Simulation summary

crystal	space group	system	method	remark	result
Au₅Cu	P6̄2m, #189	-	TM	doubtful: it includes the strain energy of another functional's geometry	ΔE_f 0.02 eV atom⁻¹
ordered InP₀.₅As₀.₅	P3m1, #156	-1.2% biaxial strain in the (0001) plane	GFN1-xTB (tight binding)	-	min. optical phonon freq. at Γ (imag. as negative) 18.40 cm-1
AsO₆SbSc₂	R3m, #160	-	MACE-MPA-0 (machine-learned potential)	-	ΔE_f -2.54 eV atom⁻¹
BiKO₂	C2/c, #15	+3% biaxial strain in the (010) plane	B1WC	-	calculated direct band gap 2.754 eV